Computed values

Rb3As2 (C2/c), neutral H interstitial, 30-atom cell
functional: r2SCAN+SOC
electronic density of states near the Fermi level (within about 0.4 eV): 0.731 states/eV per atom

palladium nickel germanide (PdNiGe) (P4/nmm), Ga substituting for Ni, 25% Ga
functional: r2SCAN meta-GGA
unit-cell edge length a: 3.659 angstrom
c: 6.335 angstrom
mean dopant-site bond length (CN = 8): 2.599 angstrom
volume change per atom: 4.754 %